compound & space group & theory & result & expt. \\
\hline
plutonium dodecaboride & Fm-3m, #225 & HSE12s & net spin moment 0.35 μB/atom & - \\
In4 Ir1 Sc5 & P4/mmm, #123 & MACE-MPA-0 (machine-learned potential) & elastic stiffness constant C44 55.49 GPa; VRH Poisson's ratio 0.283; longitudinal sound speed in the polycrystalline material 4.189 km s⁻¹; polycrystalline transverse sound velocity 2.306 km s⁻¹; θD from the mean sound velocity 275.1 K & - \\
Ag2 Si1 Te4 Zn1 & I-4, #82 & r2SCAN meta-GGA & calculated bandgap energy 1.08 eV & - \\
NaCl-type lithium hydride & - & PET-OMat-S (machine-learned potential) & bulk elastic modulus 38 GPa & bulk modulus = 31.67 GPa (single crystal, 298 K, natural Li isotopes, adiabatic) \\